DFT results

Within DFT-r2SCAN, TaRhB3 [Cmcm] is found to have an average QTAIM charge of Ta of 1.61 e, an average QTAIM charge of Rh of -0.09 e and an average QTAIM charge of B of -0.51 e.
ScAlSi [Pnma] was studied in DFT-r2SCAN, where its interband part of Im ε(ω) at a photon energy of 3 eV equals 18 and its interband part of Im ε(ω) at a photon energy of 5 eV equals 12.